Computed values

tetragonal Nb2Ru3Al (P4/mmm), (101)-oriented surface, 11.7 Å slab by r2SCAN+SOC → calculated electronic band gap 0.00 eV
Rb2MgZn2Se4 (C2/m), (010) surface, 4.0 Å film by HISS → calculated electronic band gap 3.28 eV
tetragonal PtCu4 (I4/mmm), (110)-oriented surface, 7.7 Å slab by HSE06 → calculated electronic band gap 0.00 eV
monoclinic BiInSb2Se6 (Cm), 2D sheet, number of layers: 1 by SCAN+rVV10 → calculated electronic band gap 0.90 eV
monoclinic Ca2ZnNAs (P2_1/m), (010)-oriented surface, 7.6 Å slab by HSE06 → calculated electronic band gap 1.68 eV
orthorhombic Cd2HgS2Te (Imm2), (100)-oriented surface, 12.9 Å slab by r2SCAN → calculated electronic band gap 1.43 eV
trigonal BaIrAlO6 (P312), (11-20)-oriented surface, 10.1 Å slab by TM (remark: doubtful: the gap is so narrow that the bands may be crossed or inverted) → calculated electronic band gap 0.11 eV
tetragonal La3W2N6 (I4/mmm) by rev-vdW-DF2 → calculated electronic band gap 0.00 eV